Computed values

Compound & Symmetry & System & Theory & Result \\
\hline
Be5ZnO6 & Cm & +1% biaxial strain in the (001) plane & PBE & longest Be–neighbour distance in the first coordination sphere 1.750 Å; out-of-plane strain ε_⊥ for the (001) orientation -0.510 % \\
BeHg2Zn & P21 & -1% uniaxial strain along [001] & PBEsol & longest Be–neighbour distance in the first coordination sphere 2.565 Å; mean strain normal to the load axis 0.245 % \\
Be10ZnCdO12 & P1 & +2% biaxial strain in the (010) plane & PBE & longest Be–neighbour distance in the first coordination sphere 1.915 Å; out-of-plane strain ε_⊥ for the (010) orientation -1.450 % \\
Be₂Zn₂STe₃ & Cm & +2% biaxial strain in the (001) plane & PBEsol & longest Be–neighbour distance in the first coordination sphere 2.141 Å; out-of-plane strain ε_⊥ for the (001) orientation -1.567 % \\
HgBe₃S₂Se₂ & Pmm2 & +2% biaxial strain in the (010) plane & r2SCAN & longest Be–neighbour distance in the first coordination sphere 2.272 Å; out-of-plane strain ε_⊥ for the (010) orientation -1.166 % \\
Be₂ZnF₆ & C222 & - & r2SCAN & longest Be–neighbour distance in the first coordination sphere 1.547 Å \\